Calculated properties

| formula | symmetry | system | functional | E_surf [J m⁻²] |
|---|---|---|---|---|
| CaMgB14 | Imma | (110) surface, ending in half a plane of Mg over 2 B | r2SCAN | 2.9 |
| TiTaC2 | P4/mmm | (110)-oriented surface, outermost layer TiTaC2, subsurface TiTaC2 | r2SCAN | 1.7 |
| Ca2MgMoO6 | P2_1/c | (010)-oriented surface, outermost layer O, subsurface O | r2SCAN | 1.2 |
| Rb2NaMoF6 | Fm-3m | (110)-oriented surface, outermost layer 2 F, subsurface Rb2NaMoF2 | r2SCAN+U | 0.5 |